{"formula": "Ag2InSbSe4", "sg": "I-4m2", "xc": "DFT (PBEsol)", "density of states within about 0.2 eV of the Fermi level [states/eV per atom]": 0.270}
{"formula": "Ti₂CoRuGe₂", "sg": "Pmc2₁", "xc": "r2SCAN meta-GGA", "density [g/cm³]": 7.708, "mean distance to the nearest neighbour [Å]": 2.472, "lattice constant a [Å]": 3.903, "lattice constant b [Å]": 7.134, "lattice constant c [Å]": 6.205, "mean distance from the Ru site to its 12 nearest neighbours [Å]": 2.717}
{"formula": "HfSi", "sg": "F-43m", "xc": "MACE-MPA-0 (machine-learned potential)", "energy relative to the Pnma structure [meV/atom]": 1336}
{"formula": "C2H6Cl2STe", "sg": "P21", "xc": "r²SCAN+D3(BJ)", "electron effective mass [m_e]": 2.32}